First-principles data

compound	case	functional	remark	mean bond length of O bound to 2 cations (at the surface) [Å]	mean Bader charge of O bound to 2 cations (at the surface) [e]	mean bond length of O bound to 3 cations (at the surface) [Å]	mean Bader charge of O bound to 3 cations (at the surface) [e]	mean bond length of O bound to 4 cations (at the surface) [Å]	mean Bader charge of O bound to 4 cations (at the surface) [e]
vacuum-separated Hf0.5Zr0.5O2 (-111) slab containing 5 cation layers and constructed from the monoclinic structure (space group P21/c)	Hf and Zr in alternate planes, 1×2 cell, bare	r2SCAN+rVV10	not checked against measurements	1.98	-1.21	2.14	-1.33	2.19	-1.36